Computed values

r2SCAN+rVV10 gives the 180° polarization domain wall on the (010) plane of orthorhombic ZrO2 (space group No. 29, Pca2_1) (tetragonal pattern kept, polar layers shifted by half a cell, -1% biaxial strain perpendicular to the polar axis) a mean Zr bond length inside a domain of 2.151 Å, a ⟨d(Zr)⟩ at the DW of 2.185 Å and an average Zr bond length in the activated state for wall propagation of 2.230 Å.